According to HSE06, a phosphorus substitutional on oxygen (P<sub>O</sub>) in α-quartz silica (minimum-energy configuration at every charge state) (remark: not checked against measurements) has a formation energy change ΔE<sub>form</sub> at the VBM for defect charge -1 and a -1.5% hydrostatic change in cell volume of 88 meV, a formation energy change ΔE<sub>form</sub> at the VBM for defect charge -1 and a +1.5% hydrostatic change in cell volume of -86 meV, a change in defect formation energy at -2% biaxial strain in the (001) plane for charge state -1, with the Fermi level at the VBM of 243 meV, a change in defect formation energy at +2% biaxial strain in the (001) plane for charge state -1, with the Fermi level at the VBM of -245 meV, a formation enthalpy change of the defect in charge state -1 with uniaxial loading along [100] to -1% strain, preferred orientation, Fermi energy at the valence-band edge of 44 meV and a formation enthalpy change of the defect in charge state -1 with uniaxial loading along [100] to +1% strain, preferred orientation, Fermi energy at the valence-band edge of -92 meV.
According to r2SCAN, an O atom (bonded to 2 Ga; to 2 Ga and 1 Zn without the defect; 2.36 Å from the defect) at an O vacancy holding one H (charge +1; as H on metal; the missing O was bonded to 1 In, 2 Ga and 1 Zn; nearest metals Ga at 1.9 Å, Ga at 2.2 Å, In at 2.3 Å, Zn at 2.5 Å and Ga at 3.0 Å) in amorphous InGaZnO4 of low density (4.75 g/cm³) (remark: such values missed their lab check; a learned potential made the glass) has a nuclear quadrupole coupling constant C_Q of ¹⁷O of -5.78 MHz and an electric-field-gradient (EFG) asymmetry η of 0.38.